When Cl₂ on fluorinated m-HfO₂(1̄11), surface F density 18.3 × 10¹⁴ cm⁻² (coverage 0.76 per nm², intact) is calculated with r2SCAN+rVV10 (remark: not checked against measurements; the surface is metastable, as it has a lower form), the adsorption energy (negative if bound) is -0.38 eV. When EtNH2 adsorbed on amorphous SiO2 with 4.1 OH per nm² (coverage 0.69 per nm², intact) is calculated with ωB97M-V//r2SCAN+rVV10 (remark: the same calculation in r2SCAN+rVV10 missed its lab check; one small patch, and a learned potential made the glass; the surface is metastable, as it has a lower form), the adsorption energy (negative if bound) is -1.03 eV. We ran RPBE-D3//r2SCAN+rVV10 on SiH(NMe2)3 adsorbed on Si(111), with one CH3 on each top Si atom (coverage 0.87 per nm², intact) (remark: not checked against measurements) and found that its adsorption energy (negative if bound) is -0.46 eV. When MeSH adsorbed on hydroxylated α-Al2O3(0001), with 15.3 bridging OH per nm² (coverage 0.73 per nm², intact) is calculated with ωB97M-V//r2SCAN+rVV10 (remark: not checked against measurements), the adsorption energy (negative if bound) is -0.46 eV.